Crystal & Symmetry & Case & Functional & Remark & Result \\
\hline
Al$_{3}$AuRh$_{2}$Zr$_{3}$ & P$\bar{6}$2m & - & PET-MAD-S 1.6 (machine-learned potential) & - & elastic modulus C$_{44}$ 90.07 GPa; Poisson's ratio (Voigt–Reuss–Hill average) 0.313; longitudinal wave velocity of the polycrystalline aggregate 5.346 km/s; polycrystalline shear wave velocity 2.791 km/s; Debye temperature from elastic wave velocities 357.3 K \\
tetragonal ZrOS & P4/nmm & neutral Zr vacancy, 24-atom cell & vdW-DF-cx & doubtful: the moment doesn't fit the electron count, so bands are partly filled on this k-mesh & total spin moment m$_{s}$ of the cell 0.663 μB; highest spin moment of any atom 0.057 μB \\
PuRbCsO$_{2}$Br$_{4}$ & Cm & - & DFT-PBEsol & - & theoretical density 4.866 g/cm³; nearest-neighbor distance averaged over all atoms 2.592 angstrom; a-axis lattice constant 12.02 angstrom; length of lattice vector b 7.850 angstrom; cell length c 5.986 angstrom; ∠(a, c) of the conventional cell 100.4 degrees \\
Cu$_{7}$Co$_{5}$ & Cmmm & - & DFT-HSE06 & - & calculated E$_{gap}$ 0.00 eV \\
Cd$_{2}$MgS$_{2}$Se & Imm2 & - & DFT-PBEsol & - & calculated widest band gap in the vicinity of the Fermi level 1.362 eV; calculated occupied-unoccupied gap 1.362 eV \\
B$_{7}$N$_{4}$P$_{3}$ & Cm & two-dimensional structure, 1-layer & PBEsol+D3 & doubtful: it includes the strain energy of another functional's geometry & E$_{f}$ -0.38 eV per atom \\
ordered PbS$_{0.5}$Te$_{0.5}$ & P$\bar{1}$ & neutral Te antisite on the Pb site ($\mathrm{Te_{Pb}}$) (next to 2 S and 4 Te), 32-atom simulation cell, with respect to the elemental phases & DFT-PBEsol & - & formation energy E$_{f}$ 1.45 eV \\
Nb2FePtSn2 & Fdd2 & Tl substituting for Sn, 1 in 8 & r²SCAN+rVV10 & doubtful & ΔE$_{sub}$ 1.62 eV \\
FePt4Ni3 & I4/mmm & (100) surface, 5.7 Å film & DFT-r2SCAN & - & magnetic moment per atom 1.01 μ_B/atom \\
SnAlMn$_{4}$C$_{2}$(11$\bar{2}$0) surface & P$\bar{6}$m2 & 4.4 Å slab & DFT-r2SCAN & not the ground state; doubtful & work function φ 4.16 eV \\
InAlScYN$_{4}$ & P2/m & - & DFT-PBEsol & - & E$_{f}$ -1.19 eV per atom \\
AlZn$_{2}$Pd$_{6}$La$_{3}$ & P$\bar{3}$m1 & - & WC & - & density of electronic states g(E) within roughly 0.4 eV on either side of the Fermi level 0.520 states/eV per atom \\